First-principles data

GeSiC2 in Ama2, (100) surface, 10.6 Å film; rMS-RPBEl (remark: doubtful: it includes the strain energy of another functional's geometry); surface energy -0.24 J/m²
orthorhombic HfTiSi₄(110) in Pmma, 7.6 Å film; r²SCAN+SOC (remark: doubtful: it includes the strain energy of another functional's geometry); surface energy 1.68 J/m²
rhombohedral Cs₅CuBi₂(11-20) in R-3m, 16.1 Å film; r2SCAN meta-GGA; surface energy 0.25 J/m²
monoclinic Ga₃Al₂NP₄(010) in Cm, 3.7 Å film; DFT-LDA (remark: doubtful: it includes the strain energy of another functional's geometry); surface energy 0.79 J/m²
orthorhombic Fe₅Ir(100) in Cmmm, 4.0 Å film; PBEsol+SOC; surface energy 2.67 J/m²
tetragonal LaYInGa(110) in P4mm, 7.8 Å film; DFT (PBEsol); surface energy 1.04 J/m²
monoclinic Ti₂CoIn(100) in C2/m, 12.3 Å film; HSE06 hybrid DFT (remark: doubtful: it includes the strain energy of another functional's geometry); surface energy 1.74 J/m²
HfNi4P2 in P42/mnm, (001) surface, 7.1 Å film; r2SCAN meta-GGA; surface energy 2.10 J/m²
La2NiSn4 in Amm2, (010) surface, 4.5 Å film; HSE06 hybrid DFT (remark: doubtful: it includes the strain energy of another functional's geometry); surface energy 1.05 J/m²
rhombohedral Ru(11-20) in R-3m, 5.4 Å film; r²SCAN+SOC (remark: doubtful: it includes the strain energy of another functional's geometry); surface energy 3.37 J/m²
trigonal TaWN(10-10) in P31m, 4.5 Å film; HSE06 hybrid DFT (remark: doubtful: it includes the strain energy of another functional's geometry); surface energy 2.76 J/m²
tetragonal MnIr₄(110) in I4/m, 12.7 Å film; HSE06 hybrid DFT (remark: not the ground state; doubtful: it includes the strain energy of another functional's geometry); surface energy 3.28 J/m²
tetra-auricupride (AuCu), (101)-oriented surface, 19.9 Å film; r²SCAN+SOC (remark: doubtful: it includes the strain energy of another functional's geometry); surface energy 1.12 J/m²
ScAuAgGa in F-43m, (110) surface, 6.9 Å film; DFT (PBEsol) (remark: doubtful: the cells may differ in a second way, such as a distortion that only some of them made, so their differences needn't come from the stated change); surface energy 1.18 J/m²
La2YSc in R3m, (11-20) surface, 5.3 Å film; HSE06 hybrid DFT (remark: doubtful: it includes the strain energy of another functional's geometry); surface energy 0.91 J/m²
rhombohedral MgHfAs₂(11-20) in R-3m, 11.4 Å film; MS1 (remark: doubtful: it includes the strain energy of another functional's geometry); surface energy 1.02 J/m²
Y2Au2Pb in P42/mnm, (100) surface, 15.9 Å film; HSE06 hybrid DFT (remark: doubtful: it includes the strain energy of another functional's geometry); surface energy 1.19 J/m²
Ag8Cu in P-1, (001) surface, 18.3 Å film; vdW-DF3-opt1 (remark: doubtful: it includes the strain energy of another functional's geometry); surface energy 1.25 J/m²
hexagonal IrZn₂Ge(0001) in P6₃/mmc, 8.2 Å film; MACE-MPA-0 (machine-learned potential); surface energy 1.05 J/m²
monoclinic LaPdCuSn₂(010) in P2₁/m, 8.9 Å film; r2SCAN meta-GGA; surface energy 1.05 J/m²
orthorhombic Sr₂GdO₄(100) in Pbam, 9.2 Å film; r2SCAN meta-GGA; surface energy 1.31 J/m²
tetragonal Ni₂ZrGe₂(100) in P4/nmm, 7.6 Å film; PET-OMat-S (machine-learned potential); surface energy 1.39 J/m²
orthorhombic CaYIr₂Ga(010) in Imm2, 8.6 Å film; r²SCAN+D3(BJ); surface energy 1.76 J/m²
orthorhombic ScAgSe₂(100) in P2₁2₁2₁, 9.9 Å film; MACE-MPA-0+D3(BJ) (machine-learned potential); surface energy 0.80 J/m²
orthorhombic CsRbTe₃(110) in Cmc2₁, 6.8 Å film; r²SCAN+SOC (remark: doubtful: it includes the strain energy of another functional's geometry); surface energy 0.15 J/m²
FrGaP in Immm, (100) surface, 5.8 Å film; HSE06 hybrid DFT (remark: doubtful: it includes the strain energy of another functional's geometry); surface energy 0.60 J/m²
tetragonal Ni₄Zn(101) in I4/m, 8.9 Å film; HSE06 hybrid DFT (remark: doubtful: it includes the strain energy of another functional's geometry); surface energy 1.58 J/m²
cubic Cs₂SiH₆(110) in Fm-3m, 5.9 Å film; r2SCAN meta-GGA; surface energy 0.20 J/m²
TaPt5 in Cmmm, (010) surface, 17.7 Å film; EAM (force field); surface energy 1.88 J/m²
tetragonal CuIn₄(001) in P4/nbm, 11.5 Å film; r2SCAN meta-GGA (remark: doubtful); surface energy 0.51 J/m²
monoclinic Sc₃Hf₂NbN₆(010) in C2/m, 9.4 Å film; r2SCAN meta-GGA; surface energy 3.11 J/m²
orthorhombic K₂TlBr₃(001) in Immm, 13.9 Å film; DFT-LDA (remark: doubtful: it includes the strain energy of another functional's geometry); surface energy 0.27 J/m²